Ca1 Cu3 Ge2 O12 Si2 (space group C2/m, #12) / HSE06 / V/N: 8.8 Å³/atom
PtSnV2Se8 (space group C2/m), sheet, 1 layer / HSE06+D3(BJ) (remark: doubtful) / calculated bandgap: 0.27 eV
SnPbGe4Si10 (space group Amm2) / optB88-vdW / onset of the high-absorption region (α ≥ 10/μm): 1.547 eV / optical reflectivity at a wavelength of 589 nm: 48.15 % / refractive index at a wavelength of 589 nm: 4.938 / imaginary refractive index (589 nm): 1.683 / refractive index at a wavelength of 193 nm: 0.778 / imaginary refractive index (193 nm): 2.390
Cr2 Ta1 W1 (space group P4/mmm, #123) / PBEsol / average DOS within approximately ±0.4 eV of the Fermi level: 0.614 states/eV per atom / Hill shear modulus: 112.6 GPa / E_VRH: 296.8 GPa / C11: 411.7 GPa / C12: 236.0 GPa / C13: 165.5 GPa
CoCu2Al (space group C2/m), (010) surface, 6.7 Å film / r2SCAN / average distance from each atom to its closest neighbor: 2.431 Å / slab thickness between the outermost nuclei: 5.544 Å / shortest interatomic contact: 2.390 Å
SnAs4S7 (space group Cm) / LC-ωPBE (remark: doubtful: the k-mesh, or the interpolation on it, may be too coarse) / calculated bandgap: 4.84 eV
Al2 Co5 Ni1 (space group Amm2, #38) / WC / net spin moment: 0.80 μ_B/atom
N1 Si3 Ta5 (space group P63/mcm, #193), neutral V_Si, 36-atom supercell / r2SCAN+SOC / average DOS within approximately ±0.4 eV of the Fermi level: 0.400 states/eV per atom
Ga5 Rh1 Zr3 (space group P31m, #157), neutral V_Zr, 27-atom supercell / PBEsol / average DOS within approximately ±0.4 eV of the Fermi level: 0.365 states/eV per atom
Ir4 Pt5 (space group I4/mmm, #139), (100) surface plane, 4.1 Å thick film / PBEsol / average DOS within approximately ±0.2 eV of the Fermi level: 1.879 states/eV per atom
MgY2Ga2 (space group P4/mbm) / vdW-DF3-opt2 (remark: doubtful: it includes the strain energy of another functional's geometry) / formation energy: -0.59 eV per atom
SrAl4O7 (space group C2/c), Na substituting for Al (site 1 of 2), 1 in 8 / rMGGAC / net spin magnetization integrated over the cell: 2 Bohr magnetons / maximum atom-resolved spin moment: 0.688 Bohr magnetons
Ba6Ni5O15 (space group R32), Pt substituting for Ni (site 2 of 3), 1 in 5 / HSE06 (remark: doubtful: it includes the strain energy of another functional's geometry) / substitution energy: 0.52 eV
Ag3 Al4 Cu1 La2 (space group C222, #21), Ba_La, substituted fraction x = 1/6 / HSEsol / average DOS within approximately ±0.4 eV of the Fermi level: 0.478 states/eV per atom
Au2 Ta3 (space group I4/mmm, #139) / r2SCAN / V/N: 17.6 Å³/atom
Au4 Si1 (space group C2221, #20), Sn_Si, substituted fraction x = 1/6 / r2SCAN / substitution energy: 0.43 eV
Hf1 Mo1 N4 Ti2 (space group P-3m1, #164), neutral V_N (next to 3 Mo and 3 Ti), vs. pure elements, 32 atoms/cell / HSE06 (remark: doubtful: it includes the strain energy of another functional's geometry) / formation energy: 3.06 eV
F1 Nb2 O7 Sb1 (space group Cmmm, #65) / r2SCAN / V/N: 12.0 Å³/atom
Cr5 Rh1 (space group P4/mmm, #123) / r2SCAN (remark: doubtful) / cell parameter a: 2.967 Å / lattice parameter c: 9.011 Å
In2 Pd1 (space group Fddd, #70), (100) surface plane, 8.2 Å thick film / PBEsol / calculated bandgap: 0.00 eV
Cr1 Mo3 Nb4 (space group P4/mmm, #123), (110) surface plane, 11.2 Å thick film / rev-vdW-DF2 (remark: doubtful: it includes the strain energy of another functional's geometry) / surface energy: 2.81 J/m2
Cl6 In2 Rb1 Sc1 (space group R3, #146), neutral V_In (site 2 of 2), 30-atom supercell / RS-DDH (remark: doubtful) / calculated largest gap near EF: 2.189 eV
TiPdNiGa (space group F-43m), (110) surface, 4.2 Å film / SevenNet-0 (machine-learned potential) / surface energy: 1.19 J/m2
Al1 Cu1 Ga1 Ta1 (space group Pmmm, #47), neutral Cu_Ta, 32-atom supercell / r2SCAN / mean outward relaxation of the nearest neighbours around the defect: -0.053 Å / largest displacement magnitude among host-lattice atoms: 0.087 Å